Formula  Symmetry  System  Functional  Result
monoclinic Y<sub>2</sub>NiZn  P2<sub>1</sub>/m  -  OFR2  near-Fermi-level density of states (DOS, window half-width ≈ 0.2 eV) 0.874 states/eV per atom
rhombohedral Sc<sub>3</sub>Hf<sub>2</sub>N<sub>4</sub>  R-3m  +1% [0001] uniaxial strain, lateral dimensions fixed  r²SCAN  average distance from each atom to its closest neighbor 2.245 Å; smallest first-neighbour distance of scandium 2.228 Å; distance from Sc to its farthest first-shell neighbor 2.267 Å